| Crystal | Case | Method | Remark | Result |
|---|---|---|---|---|
| initially unpassivated cobalt (0001) surface with chlorine adsorbed to an areal density of 4.8 atoms/nm² | reaction Cl(g) → Cl(surface), simulation cell with a 0.63 nm² cross-section parallel to the surface | RPBE//r2SCAN+rVV10 | r2SCAN+rVV10 missed its lab check | mean ΔE_rxn from zero up to this coverage -3.15 eV |
| GaN (0001) face bearing H2O on one in four first-layer Ga atoms and OH on all the others, once Cl has displaced 5.7 OH/nm² | reaction OH(surface) + 1/2 Cl2(g) → Cl(surface) + 1/2 O2(g) + 1/2 H2(g), simulation cell with a 1.05 nm² cross-section parallel to the surface | RPBE//r2SCAN+rVV10 | not checked against measurements; a rebuilt layer, which a real surface needn't reach; the polar slab has an unscreened field; the starting surface has a lower form | mean ΔE_rxn from zero up to this coverage 0.91 eV |
| ZrN(100) + 19.1 S/nm² (adsorbed on the bare surface) | reaction S(g) → S(surface), simulation cell with a 0.84 nm² cross-section parallel to the surface | r2SCAN+rVV10 | not checked against measurements; a rebuilt layer, which a real surface needn't reach; the slab may be too thin | mean ΔE_rxn from zero up to this coverage -3.93 eV |
| GaAs(110) + 3.0 Br/nm² (adsorbed on the bare surface) | reaction 1/2 Br2(g) → Br(surface), simulation cell with a 1.35 nm² cross-section parallel to the surface | RPBE//r2SCAN+rVV10 | r2SCAN+rVV10 missed its lab check on metals; a rebuilt layer, which a real surface needn't reach | mean ΔE_rxn from zero up to this coverage -1.23 eV; average reaction energy from 1.5 per nm² to this coverage -1.46 eV |
| initially bare tetragonal SrTiO3(001), SrO-ended, after replacing 2.5 O per nm² by 2 Cl each | reaction O(surface) + 2 HCl(g) → 2 Cl(surface) + H2O(g), 1.21 nm² cell | rev-vdW-DF2//r2SCAN+rVV10 | not checked against measurements; a rebuilt layer, which a real surface needn't reach | mean ΔE_rxn from zero up to this coverage -2.90 eV; average reaction energy from 0.8 per nm² to this coverage -2.67 eV |
| initially unpassivated iridium (111) surface with oxygen adsorbed to an areal density of 11.8 atoms/nm² | reaction O(g) → O(surface), simulation cell with a 0.76 nm² cross-section parallel to the surface | r2SCAN+rVV10 | this method missed its lab check; a rebuilt layer, which a real surface needn't reach | mean ΔE_rxn from zero up to this coverage -4.35 eV |
| rearranged OH-bearing amorphous SiO2 surface at an adsorbed HCl coverage of 0.7 nm⁻² | reaction HCl(g) → HCl(surface, split or whole), simulation cell with a 1.45 nm² cross-section parallel to the surface | rev-vdW-DF2//r2SCAN+rVV10 | not checked against measurements; a rebuilt layer, which a real surface needn't reach; one patch of a glass that a learned potential made | mean ΔE_rxn from zero up to this coverage -0.62 eV |
| amorphous Si2N2O with 1.7 NH2, 3.4 OH and 3.4 NH per nm², after adsorbing 6.8 HF per nm² | reaction HF(g) → HF(surface, split or whole), 1.18 nm² cell | rev-vdW-DF2//r2SCAN+rVV10 | not checked against measurements; a rebuilt layer, which a real surface needn't reach; its edge-sharing tetrahedra may be unusually reactive; one patch of a glass that a learned potential made; the starting surface has a lower form | mean ΔE_rxn from zero up to this coverage -1.61 eV; average reaction energy from 5.1 per nm² to this coverage -1.28 eV |
| initially clean Si(111)-(2×2) adatom–rest-atom surface after adsorption of 15.6 F atoms per nm² | reaction 1/2 F2(g) → F(surface), simulation cell with a 1.53 nm² cross-section parallel to the surface | rev-vdW-DF2//r2SCAN+rVV10 | r2SCAN+rVV10 missed its lab check on metals; a rebuilt layer, which a real surface needn't reach | mean ΔE_rxn from zero up to this coverage -4.21 eV; average reaction energy from 11.7 per nm² to this coverage -3.55 eV |
| initially unpassivated copper (100) surface with fluorine adsorbed to an areal density of 7.9 atoms/nm² | reaction F(g) → F(surface), simulation cell with a 1.01 nm² cross-section parallel to the surface | RPBE//r2SCAN+rVV10 | r2SCAN+rVV10 missed its lab check | mean ΔE_rxn from zero up to this coverage -3.55 eV |
| initially unpassivated gold (100) surface with fluorine adsorbed to an areal density of 11.9 atoms/nm² | reaction HF(g) → F(surface) + 1/2 H2(g), simulation cell with a 1.34 nm² cross-section parallel to the surface | r2SCAN+rVV10 | this method missed its lab check; a rebuilt layer, which a real surface needn't reach | mean ΔE_rxn from zero up to this coverage 0.89 eV |
| β-Si3N4(0001) surface bearing 6.0 OH and 6.0 NH per nm², with 0.7 HCl per nm² adsorbed | reaction HCl(g) → HCl(surface, split or whole), simulation cell with a 1.50 nm² cross-section parallel to the surface | rev-vdW-DF2//r2SCAN+rVV10 | not checked against measurements; the starting surface has a lower form | mean ΔE_rxn from zero up to this coverage -0.47 eV |
| initially unpassivated ruthenium (10-10) surface with hydrogen adsorbed to an areal density of 26.2 atoms/nm² | reaction H(g) → H(surface), simulation cell with a 0.92 nm² cross-section parallel to the surface | r2SCAN+rVV10 | this method missed its lab check; r2SCAN+rVV10's magnetism here may be an artefact | mean ΔE_rxn from zero up to this coverage -2.71 eV |
| initially bare InP(110), after adsorbing 8.2 O per nm² | reaction 1/2 O2(g) → O(surface), 1.47 nm² cell | r2SCAN+rVV10 | this method missed its lab check on metals; a rebuilt layer, which a real surface needn't reach | mean ΔE_rxn from zero up to this coverage -3.10 eV; average reaction energy from 4.1 per nm² to this coverage -3.12 eV |
| 4H-SiC(000-1), with one H on each top C atom, after replacing 3.1 H per nm² by I | reaction H(surface) + HI(g) → I(surface) + H2(g), 0.98 nm² cell | HSE06//r2SCAN+rVV10 | r2SCAN+rVV10 missed its lab check on metals; on the hexagonally stacked one of this polytype's two terraces | mean ΔE_rxn from zero up to this coverage 0.64 eV; average reaction energy from 1.0 per nm² to this coverage 0.66 eV |
| initially bare Rh(100), after adsorbing 7.0 S per nm² | reaction H2S(g) → S(surface) + H2(g), 1.15 nm² cell | r2SCAN+rVV10 | this method missed its lab check; its electronic state is in doubt; r2SCAN+rVV10's magnetism here may be an artefact | mean ΔE_rxn from zero up to this coverage -2.97 eV |